Simulation summary

r2SCAN gives Ba3ZnSe4 (R-3c) (+0.8% uniaxial strain along [0001]) a threshold energy for strong absorption (10 per micrometer) of 3.368 eV, a R(589 nm) of 18.49 %, an optical constant n at 589 nm of 2.509, an Im(ñ) at 589 nm of 0.001, an optical constant n at 193 nm of 2.071 and an Im(ñ) at 193 nm of 2.003.
r2SCAN predicts that calcium lanthanum hafnium oxide (CaLa2HfO6) (No. 187) has a threshold energy for strong absorption (10 per micrometer) of 5.064 eV, a R(589 nm) of 12.28 %, an optical constant n at 589 nm of 2.079, an Im(ñ) at 589 nm of 0.015, an optical constant n at 193 nm of 2.582 and an Im(ñ) at 193 nm of 0.988.
mBJ gives POCl3 (No. 31) (under 4.5 GPa) a threshold energy for strong absorption (10 per micrometer) of 6.685 eV, a R(589 nm) of 6.631 %, an optical constant n at 589 nm of 1.694, an Im(ñ) at 589 nm of 0.000, an optical constant n at 193 nm of 2.006 and an Im(ñ) at 193 nm of 0.105.
M05 gives ordered Sc0.5Ga0.5N (No. 164) (constrained to the InGaN2 lattice) a threshold energy for strong absorption (10 per micrometer) of 3.528 eV, a R(589 nm) of 22.97 %, an optical constant n at 589 nm of 2.841, an Im(ñ) at 589 nm of 0.000, an optical constant n at 193 nm of 2.973 and an Im(ñ) at 193 nm of 1.559.
Measurements on unstrained SnS2 (P-3m1) find a refractive index of 2.16 (at 589 nm, least principal value). rev-vdW-DF2 predicts that 4H-SnS2 (uniaxial strain ε = -2% along [11-20]) has a threshold energy for strong absorption (10 per micrometer) of 2.129 eV, a R(589 nm) of 32.63 %, an optical constant n at 589 nm of 3.605, an Im(ñ) at 589 nm of 0.443, an optical constant n at 193 nm of 2.036 and an Im(ñ) at 193 nm of 2.825.
QSGW predicts that CsMg3ZnPAs2 (Pmm2) has a threshold energy for strong absorption (10 per micrometer) of 3.246 eV, a R(589 nm) of 23.36 %, an optical constant n at 589 nm of 2.871, an Im(ñ) at 589 nm of 0.002, an optical constant n at 193 nm of 1.562 and an Im(ñ) at 193 nm of 2.362.
HSE06 gives ZrTiPd2Si2 (R3m) (+2.4% biaxial strain in the (11-20) plane) a threshold energy for strong absorption (10 per micrometer) of 1.899 eV, a R(589 nm) of 50.41 %, an optical constant n at 589 nm of 5.575, an Im(ñ) at 589 nm of 1.318, an optical constant n at 193 nm of 2.073 and an Im(ñ) at 193 nm of 2.196.
PBEsol predicts that magnesium mercury zinc sulfide (Mg2HgZnS4) (No. 8) has a threshold energy for strong absorption (10 per micrometer) of 2.657 eV, a R(589 nm) of 21.75 %, an optical constant n at 589 nm of 2.716, an Im(ñ) at 589 nm of 0.275, an optical constant n at 193 nm of 2.165 and an Im(ñ) at 193 nm of 1.642.
DD-r²SCANH predicts that sodium copper selenide (NaCuSe) (No. 67) ((001) biaxial strain, ε_∥ = +2%, ε_⊥ = 0) has a threshold energy for strong absorption (10 per micrometer) of 4.550 eV, a R(589 nm) of 13.58 %, an optical constant n at 589 nm of 2.167, an Im(ñ) at 589 nm of 0.000, an optical constant n at 193 nm of 2.041 and an Im(ñ) at 193 nm of 1.616.
r²SCAN+D4 predicts that SbOCl (No. 129) has a threshold energy for strong absorption (10 per micrometer) of 3.807 eV, a R(589 nm) of 20.27 %, an optical constant n at 589 nm of 2.638, an Im(ñ) at 589 nm of 0.000, an optical constant n at 193 nm of 1.887 and an Im(ñ) at 193 nm of 2.115.
GW (G0W0@r²SCAN) predicts that ordered Sr0.5Ca0.5S2 (No. 125) has a threshold energy for strong absorption (10 per micrometer) of 4.365 eV, a R(589 nm) of 15.42 %, an optical constant n at 589 nm of 2.293, an Im(ñ) at 589 nm of 0.000, an optical constant n at 193 nm of 3.398 and an Im(ñ) at 193 nm of 1.957.
r2SCAN predicts that ordered Sc0.625Ga0.375N (No. 21) has a threshold energy for strong absorption (10 per micrometer) of 2.781 eV, a R(589 nm) of 27.93 %, an optical constant n at 589 nm of 3.242, an Im(ñ) at 589 nm of 0.013, an optical constant n at 193 nm of 2.641 and an Im(ñ) at 193 nm of 1.873.
evGW0@r²SCAN predicts that Mg2Ti2Ir2InAl (No. 115) (biaxial ε_∥ = -1%, (001) plane) has a threshold energy for strong absorption (10 per micrometer) of 1.701 eV, a R(589 nm) of 55.61 %, an optical constant n at 589 nm of 6.118, an Im(ñ) at 589 nm of 2.114, an optical constant n at 193 nm of 1.482 and an Im(ñ) at 193 nm of 2.533.
HSE06 predicts that yttrium scandium aluminum oxide (Y2ScAlO6) (No. 148) has a threshold energy for strong absorption (10 per micrometer) of 6.762 eV, a R(589 nm) of 10.91 %, an optical constant n at 589 nm of 1.986, an Im(ñ) at 589 nm of 0.000, an optical constant n at 193 nm of 2.595 and an Im(ñ) at 193 nm of 0.012.
HSE06 predicts that Al4Si3GeO14 (No. 166) has a threshold energy for strong absorption (10 per micrometer) of 6.444 eV, a R(589 nm) of 7.800 %, an optical constant n at 589 nm of 1.775, an Im(ñ) at 589 nm of 0.000, an optical constant n at 193 nm of 2.030 and an Im(ñ) at 193 nm of 0.142.
MS1 gives Al6NP4As (P3m1) (at 2 GPa) a threshold energy for strong absorption (10 per micrometer) of 3.873 eV, a R(589 nm) of 23.82 %, an optical constant n at 589 nm of 2.904, an Im(ñ) at 589 nm of 0.083, an optical constant n at 193 nm of 2.044 and an Im(ñ) at 193 nm of 2.700.